Computed values

Ir deposition on an Ir(211) substrate by thermal ALD with sequential exposures to Ir(CH2CHCH2)(CO)3 and then O3, doses: 10 Pa for 2 s then 100 Pa for 10 s, with 5 s purges
functional: a mean-field microkinetic model on optB88-vdW//rev-vdW-DF2 (worse than guessing on published processes)
remark: this model missed its lab check; every site acts as a step edge in the model; the precursor already loosens a ligand as it lands; the model has no sink for the precursor's carbon, so any that stays limits growth; crowding rests on a rough rule; saturation is unsure, as dense layers rebuild the surface; unlimited, CVD-like growth from an endless supply of gas, with solid C favoured
net per-cycle Ir growth at 300 °C: 91 atoms/nm²